Simulation summary

## Y2TiVO6 in P2_1/c, no. 14
r²SCAN+U shifted to the HSE06 gap results
calculated absorption onset relative to the band gap: 0.05 eV
lowest photon energy with direct absorption coefficient α_dir ≥ 10 μm⁻¹: 2.01 eV
direct contribution to the absorption coefficient at 589 nm: 19 per μm
ideal solar cell efficiency for a 0.5 μm thick absorber with direct absorption only: 22.3 %

## LiURuO6 in P-31c, no. 163
r²SCAN shifted to the HSE06 gap results
calculated absorption onset relative to the band gap: 0.22 eV
lowest photon energy with direct absorption coefficient α_dir ≥ 10 μm⁻¹: 2.54 eV
direct contribution to the absorption coefficient at 589 nm: 0.00 per μm
ideal solar cell efficiency for a 0.5 μm thick absorber with direct absorption only: 12.2 %